* MoReS2Se2 (Pm), -1.2% (001) biaxial strain: PBE+D3(BJ) first-shell Se bond distance (max.) 2.566 angstrom, out-of-plane strain ε⊥ for the (001) orientation 0.647 %
* HfTaS2Se2 (Pm), -1.5% (100) biaxial strain: PBE+D3(BJ) first-shell Se bond distance (max.) 2.647 angstrom, out-of-plane strain ε⊥ for the (100) orientation 0.532 %
* TeSe5 (C2), +1% (010) biaxial strain: GGA-PBEsol first-shell Se bond distance (max.) 2.669 angstrom, out-of-plane strain ε⊥ for the (010) orientation -0.979 %
* VSe (Cmcm), +2% (001) biaxial strain: GGA-PBEsol first-shell Se bond distance (max.) 2.584 angstrom, out-of-plane strain ε⊥ for the (001) orientation -2.247 %
* Ge2Bi2SeTe4 (Cm), +1% biaxial strain in the (001) plane: GGA-PBEsol first-shell Se bond distance (max.) 3.056 angstrom, out-of-plane strain ε⊥ for the (001) orientation -0.378 %
* WMo3S6Se2 (Cm), at 4 GPa: r²SCAN+D3(BJ) first-shell Se bond distance (max.) 2.514 angstrom, change in cell volume -6.255 %
* P4S3Se3 (Cm), +2.4% (001) biaxial strain: PBE+D3(BJ) first-shell Se bond distance (max.) 2.590 angstrom, out-of-plane strain ε⊥ for the (001) orientation -1.401 %
* In4Te2SeS (Cm), -2.25% (100) biaxial strain: GGA-PBE first-shell Se bond distance (max.) 2.654 angstrom, out-of-plane strain ε⊥ for the (100) orientation 2.276 %